GGA-PBEsol predicts that the alpha-Ga₂O₃ (0001) surface (4.5 Å thick) has an electron affinity of 3.8 eV. As measured, Ga2O3 (β) has an electron affinity of 4 eV (bulk).
GGA-PBEsol predicts that the Ni₅PdFe₆ (010) surface in Cmmm (5.3 Å thick) has a mean distance to the nearest neighbour of 2.453 Å, a distance between the film's outermost nuclei of 3.546 Å and a shortest distance between two atoms of 2.414 Å.
r2SCAN meta-GGA predicts that a neutral Ir antisite on the Al site (11-fold site) in Al₅IrHf in P4/mmm (cell size N_atoms = 56) has a mean outward shift of the defect site's first shell of neighbours of -0.055 Å and a largest shift of a host atom of 0.240 Å.
GGA-PBEsol gives Co4PtAl5 in P4/mmm (remark: without LO-TO splitting) a top optical phonon of 412 cm-1.
GGA-PBEsol predicts that Al₂Rh₄FeAg in P4/mmm has a volume of 14 Å³/atom.
r2SCAN meta-GGA predicts that the CuUPO (100) surface in P4/nmm (5.6 Å thick) has a work function of 3.9 eV.
r2SCAN meta-GGA predicts that substitutional Li on the Mg site in La₂MgGeO₆ in R3̄ (site fraction 1/7) has a lattice constant a of 5.524 Å, a lattice constant c of 13.31 Å, a mean distance from the doped site to its 6 nearest neighbours of 2.071 Å and a change in volume per atom of -0.033 %.
rVV10 gives substitutional Cl on the S site (next to 3 Hf) in Sn₂HfS₂Se₄ in P3m1 (site fraction 1/8) a substitution energy of -0.1 eV.